Q: What does HSE06 give for the neutral Bi self-interstitial in BiCuAgO4 (#74) (28 atoms/cell)?
A: The density of states within about 0.4 eV of the Fermi level is 0.046 states/eV per atom, the spin polarisation near the Fermi level is 29.67 %, the net spin moment of the cell is 1 μB and the largest spin moment on one atom is 0.713 μB.

Q: What does WC give for a neutral Ga-on-Ag antisite in GaAgMg2Ba (#107) (25 atoms/cell)?
A: The density of states within about 0.4 eV of the Fermi level is 0.625 states/eV per atom.

Task: estimate the PBEsol result for Si-site Ir in hexagonal YSi2 (substituted fraction x = 1/24).
Answer: density of states within about 0.4 eV of the Fermi level 0.449 states/eV per atom

Task: estimate the r2SCAN result for GaV2Si3 (#43).
Answer: density of states within about 0.4 eV of the Fermi level 0.407 states/eV per atom

Task: estimate the HSEsol result for Pd9Ca2Sb4 (#164).
Answer: density of states within about 0.4 eV of the Fermi level 0.348 states/eV per atom

Task: estimate the BEEF-vdW result for Cd3ZnCa3 (#44).
Answer: density of states within about 0.4 eV of the Fermi level 0.692 states/eV per atom and energy of mixing from Ca3Zn4 and Ca3Cd4 in the Immm structure 2.915 meV/atom

Q: What does r2SCAN give for LaYInGa (P4mm)?
A: The density of states within about 0.4 eV of the Fermi level is 0.555 states/eV per atom.

Q: What does AM05 give for a neutral La monovacancy in YLa2MgN (#123) (30 atoms/cell)?
A: The density of states within about 0.4 eV of the Fermi level is 0.870 states/eV per atom.